According to RPBE//rev-vdW-DF2, the dissociation of adsorbed SiHF3 into adsorbed SiF3 and H on Ru(0001) (remark: it probably has a faster way to split; no saddle was found on the path; the top lies below the separated reactants or products) has an apparent barrier along the proposed path, referenced to the gas-phase reactant of 0.05 eV.
At the optB88-vdW//rev-vdW-DF2 level, the reaction AlI3* → AlI2* + I* on Mo(321) (remark: the same calculation in rev-vdW-DF2 missed its lab check; it probably has a faster way to split; no saddle, as the path falls straight to the products; a reactant or product has no intact minimum; further bonds break past the saddle) shows an apparent barrier along the proposed path, referenced to the gas-phase reactant of -4.90 eV.